First-principles data

Calculations on a neutral O vacancy in MoIn₂O₆ [P3̄1m] (27-atom cell, from the pure elements) with DFT-PBE (remark: doubtful: it includes the strain energy of another functional's geometry) yield an energy of formation of 2.49 eV.
Calculations on a neutral Al vacancy (next to 8 Al and 4 Ir) in IrAgCuAl9 [P4mm] (24-atom cell, from the pure elements) with DFT-PBEsol yield an energy of formation of 0.31 eV.